Simulation summary

rev-vdW-DF2//r2SCAN+rVV10 run on α-cristobalite SiO2(101) with 4.9 single silanols per nm², reaction O-SiMe2(NMe2)* + O3 → O-SiMe2(NMeCH2-OOOH)* (oxidant's insertion; following O-H* + SiMe2(NMe2)2 → O-SiMe2(NMe2)* + HNMe2; the grafted Si is bonded to one O of the surface), 1.63 nm² cell (remark: not checked against measurements; a lower path may exist; one determinant describes ozone poorly; the surface has already gained unpaired spins) finished: activation barrier (from the adsorbed state) = 0.08 eV
r2SCAN+rVV10 run on (2×1) Si(100) with Cl on every dimer atom, one each, etch step (*Si)SiCl3 + Cl(g) → *Si• + SiCl4(g) (Cl• breaking the last Si-Si back bond; once the site has reacted with 2 Cl2), 1.18 nm² supercell (remark: this method missed its lab check on barriers; includes the strain of a crowded layer; semilocal DFT tends to lower or remove radicals' barriers) finished: activation barrier (from the adsorbed state) = 0.44 eV
r2SCAN+rVV10 run on a-Si3N4 with an areal density of 4.3 per nm² for NH2 and 4.3 per nm² for NH, reaction N-H* + Hf(OtBu)4 → N-Hf(OtBu)3* + tBuOH (Hf(OtBu)4 = tetrakis(tert-butoxo)hafnium) at a full inhibitor layer of acetic acid (bound by AcOH + NH2* → C2H3O2* + NH3; 4.3 per nm²), less one molecule per cell,, surface cell area 1.16 nm² (remark: not checked against measurements; crowded by its periodic images; its edge-sharing tetrahedra may be unusually reactive; one patch of a glass that a learned potential made; the slab has a lower form) finished: activation barrier (from the adsorbed state) = 2.22 eV
rev-vdW-DF2//r2SCAN+rVV10 run on (001)-(2×1) surface of Si0.5Ge0.5 strained to silicon (−2.0%), hydrogen-terminated away from the reaction site, reaction SiHCl3(g) → SiHCl2* + Cl* (dissociative adsorption) at the two atoms of one dimer (bare Ge and bare Ge), 2.36 nm² supercell (remark: r2SCAN+rVV10 missed its lab check on barriers; one random arrangement of the alloy) finished: activation barrier (from the adsorbed state) = 0.53 eV, transition-state energy (relative to the separated reactants) = 0.11 eV, reverse barrier = 1.45 eV, overall barrier (largest rise from any state to a later one) = 0.53 eV
rev-vdW-DF2//r2SCAN+rVV10 run on Si(001) 2×1 surface, H-terminated away from the reaction site, with one C atom in the nearest top-layer site of the same kind not bonded to the reaction site, reaction SiH2Cl2(g) → SiH2Cl* + Cl* (dissociative adsorption) at the two atoms of one dimer (bare Si and bare Si), 2.36 nm² supercell (remark: r2SCAN+rVV10 missed its lab check on barriers) finished: activation barrier (from the adsorbed state) = 0.15 eV, transition-state energy (relative to the separated reactants) = -0.29 eV, reverse barrier = 1.95 eV, overall barrier (largest rise from any state to a later one) = 0.15 eV